DFT results

[r2SCAN+rVV10] fluorinated silicate glass (SiOF) containing 7 at.% F (Si36F8O68 cell), reaction Si-F + HCl → Si-Cl + HF of one molecule with one Si-F bond, at one 1.58 Å bond picked for a low transition state, with the attacked Si bonded to F at 1.58, O at 1.60, O at 1.61 and O at 1.61 Å, and the leaving F to 1 Si, with the molecule beside it, before it reacts (remark: the glass is a bond-switching model): distance from the attacked Si to the leaving F = 1.60 Å, distance from the attacked Si to the molecule's Cl = 4.69 Å, distance from the molecule's Cl to the transferred H = 1.29 Å, distance from the leaving F to the transferred H = 1.95 Å